Simulation summary

Ge/Si₀.₅Ge₀.₃₇₅Sn₀.₁₂₅ heterojunction, strained to Ge (110) by HSE06 + SOC → electron barrier from the first layer into the second -0.140 eV, hole barrier from the first layer into the second 0.254 eV, theoretical first layer's gap 0.716 eV, theoretical second layer's gap 0.831 eV
GaAs0.5P0.5/MgS on Ge(110) by HSE06 + SOC (remark: this method failed a lab check: barrier for electrons) → electron barrier from the first layer into the second 0.378 eV